Simulation summary

At the r2SCAN+rVV10 level, the band of the Si-H stretch of SiH bonded to three Si (12 modes per cell) on Si(110), with one H on each top Si atom (1.3 nm² cell) (remark: not checked against measurements; this method's intensities are noisy on Si and Ge, and weak ones by twofold or more) shows an IR intensity per cell with the field normal to the surface of 110 km/mol.
At the GGA-PBEsol level, the band of the bend of OH bonded to Si (the lower in wavenumber of 2 such; one mode per cell) at the reacting site before the step O-H* + O-Hf(NEtMe)3* → (O)2Hf(NEtMe)2* + HNEtMe (earlier: Hf(NEtMe)4 binds at O-H and loses NEtMe as HNEtMe) on amorphous SiO2 surface with 4.1 OH groups per nm² (in-plane cell area of 1.5 nm²) (remark: not checked against measurements; one small patch, and a learned potential made the glass) shows an IR intensity per cell with the field normal to the surface of 28 km/mol.